Q: What does HSE06 give for monoclinic indium aluminum bismuth antimonide (In₄AlBi₃Sb₂) (No. 5) (remark: doubtful: it includes the strain energy of another functional's geometry)?
A: The enthalpy of mixing ΔH_mix from the I-4 end members In₄AlSb₅ and In₄AlBi₅ is 2.879 meV/atom.